First-principles data

We ran LDA on a two-dimensional (2D) nanosheet of InGaS₂ (in-plane εxx = εyy = +2%) and found that its me* is 0.20 m₀.
When GeSSe (Cc) is calculated with PBE (remark: doubtful), the me* is 1.03 m₀.
When Sr₃CdF₈ (Pm3̄m) is calculated with PBEsol, the me* is 0.58 m₀.
When Cu₂ScGaO₄ (P3̄m1) is calculated with PBEsol, the me* is 0.47 m₀.